## MoSi2 (I4/mmm), Mn on Mo's site, rich limits set by the pure elements or spontaneous vacancies, ignoring other compounds
PBEsol on r2SCAN geometries results
remark: not checked against measurements; may not be converged with the cell's size
dissolution energy of Mn from bulk Mn (Mo-rich): 0.84 eV
dissolution energy of Mn from bulk Mn (Si-rich): -0.96 eV

## gaseous Co(vtms)(CO)(NO)⁺, doublet, rearranged, cation of: carbonyl(nitrosyl)(vinyltrimethylsilane)cobalt
ωB97X-D3(BJ) results
zero-point vibrational energy (ZPVE): 4.644 eV

## InGaZnO4 (P2/m), Au on Ga's site, Ga and Zn ordered in rows, charge -1, spin 1/2, about Cs symmetry, nucleus: Au with 5 O at 2.07 to 2.35 Å, part of the defect and with the most spin
DD-PBE0 on HSE06 geometries results
remark: transition-metal guests' couplings missed their lab check; the orbital term is left out, and may be large
A_iso(¹⁹⁷Au): -15.2 MHz
axial hyperfine constant b of the ¹⁹⁷Au nucleus (where A∥ = a + 2b): 24.2 MHz

## bilayer of GaSe-type GaInS2 (S-Ga-In-S from the bottom) on SnS2 in AbC BccB stacking, stacking sequence read from the bottom up, capital letters denote anions, lattice-matched by strain
DFT-LDA results
remark: not checked against measurements
energy relative to AbC AbbA stacking: 1.97 meV per unit cell
vertical distance between the nearest atomic planes of adjacent layers: 2.898 Å
electrostatic potential difference (vacuum above minus vacuum below): -321.1 mV
in-plane rigid-layer mode frequency: 18.5 cm⁻¹
layer-breathing mode (LBM) frequency for rigid layers: 32.7 cm⁻¹